DFT results

ScFe6Ge4 (R-3m), parallel (FM) spin order
functional: LDA+SOC
magnetization M: 0.81 μ_B/atom

NaZn2AlSe4 (Aem2)
functional: r²SCAN
remark: doubtful
orientationally averaged effective hole mass (harmonic average): 1.190 m_0

Ce2CuAuO2S2 (P2_1/m)
functional: optPBE-vdW
magnetization M: 0.14 μ_B/atom

Al2TaC2 (Imm2)
functional: TASK
calculated bandgap: 0.00 eV